Simulation summary

r²SCAN gives a neutral vacancy on the Nb sublattice in A15 triniobium aluminide in Pm-3n (32 atoms per supercell) a mean outward shift of the defect site's first shell of neighbours of 0.021 Å and a largest shift of a host atom of 0.159 Å. PBEsol gives tetragonal SrMgSe2 in P4/mmm (remark: without LO-TO splitting) a highest zone-center phonon frequency of 208 cm-1. HSEsol gives a nanosheet of germanium diiodide an electron affinity of 3.82 eV. r²SCAN gives Ta2NbCN2 in P1 a density of states within about 0.4 eV of the Fermi level of 0.211 states/eV per atom.